Simulation summary

| Crystal | System | Theory | Remark | Core-level Cl 2p3/2 binding-energy shift (relative to Cl bonded to 3 F in gaseous ClF3) [eV] |
|---|---|---|---|---|
| TiO2(001) (anatase, hydroxylated, terminal OH at 4.7 nm⁻²) | Cl atom (bonded to 2 F, and to O of the surface) of intact adsorbed ClF3, coverage 0.78 per nm² | PBEsol ΔSCF on r2SCAN+rVV10 geometries | not checked against measurements; the real surface's full reconstruction is left out; partly dissociated, with a bond stretched by over 18%; less sure, as electrons probably drifted into a level that the hole pulls down; functionals disagree widely | -4.02 |